Task: estimate the TASK result for H interstitial near the o-Hf0.5Zr0.5O2(100)/a-SiO2 interface (4.1 Å into the orthorhombic Hf0.5Zr0.5O2 from interface 1, bonded to 1 O at charge +1, bonded to 1 Hf + 1 Zr at charge -1) (remark: one site in one model; a metastable level in HSE06; the H stays a proton, with its electrons on the stack's own atoms; the same calculation in HSE06 missed its lab check).
Answer: ε(+1/0) above the valence band of orthorhombic-phase Hf0.5Zr0.5O2 4.84 eV and ε(0/-1) above the valence band of orthorhombic-phase Hf0.5Zr0.5O2 1.96 eV